HSE predicts that Ga on In's site next to Zn on In's site in bixbyite In2O3 in Ia-3 (remark: the host may rearrange around Ga_In–Zn_In(+1)) has a (0/+1) level relative to the valence band maximum of 0.52 eV and a (0/+1) level's depth below the conduction band minimum of 2.09 eV.